Calculated properties

1. Cu3O2(O2) [P-1, no. 2]: r2SCAN+U+rVV10 formation energy from the elements -0.60 eV atom⁻¹
2. MnTa3S6 [P6_322, no. 182]: r2SCAN formation energy from the elements -1.28 eV atom⁻¹
3. NaMgAl13Te20 [P1, no. 1]: r2SCAN+rVV10 formation energy from the elements -0.57 eV atom⁻¹
4. Sr2Al2O5 [Pbam, no. 55]: r2SCAN formation energy from the elements -3.19 eV atom⁻¹
5. NaAg3Ge2O6 [C2/m]: r2SCAN formation energy from the elements -1.26 eV atom⁻¹
6. TiVO4 [C2/m, no. 12]: r2SCAN+U+rVV10 formation energy from the elements -2.87 eV atom⁻¹
7. NaSrCaSiO4F [P2_1/c, no. 14]: r2SCAN formation energy from the elements -3.23 eV atom⁻¹
8. LiScRuTe [F-43m, no. 216]: r2SCAN formation energy from the elements -0.31 eV atom⁻¹
9. Hf14Ge3N12 [P-6m2, no. 187]: r2SCAN formation energy from the elements -1.60 eV atom⁻¹
10. Cs2TiP4O13 [P-1]: HSE06 formation energy from the elements -2.49 eV atom⁻¹
11. W3Pd [P4/nmm, no. 129]: r2SCAN formation energy from the elements 0.09 eV atom⁻¹
12. La3BiSe3 [P2_13, no. 198]: r2SCAN formation energy from the elements -2.02 eV atom⁻¹
13. Sc5Sb3O12 [I-43m, no. 217]: r2SCAN formation energy from the elements -2.81 eV atom⁻¹
14. Pt3In5 [R-3m]: r2SCAN formation energy from the elements -0.58 eV atom⁻¹
15. Ti6ReO14 [P-42_1m, no. 113]: r2SCAN formation energy from the elements -3.05 eV atom⁻¹
16. PbIn15Se8S16 [Pm, no. 6]: HSEsol formation energy from the elements -0.59 eV atom⁻¹